bare Mo(110) versus amorphous SiO2 with 4.1 OH per nm², initial uptake of MoO2Br2 after the inhibitor bis(dimethylamino)dimethylsilane (100 Pa; a full layer wherever it stays), precursor at 10 Pa
functional: transition-state theory on optB88-vdW//r2SCAN+rVV10 (no better than guessing on published processes)
remark: r2SCAN+rVV10 missed its lab check on sticking probabilities; first steps on ideal surfaces, not a film's selectivity; one patch of a glass that a learned potential made; the slab has a lower form; this approach missed its lab check on selectivity; uptake on Mo(110) is rough
log10 of the ratio of the uptake rate on Mo(110) to that on SiO₂ at 250 °C: 4.8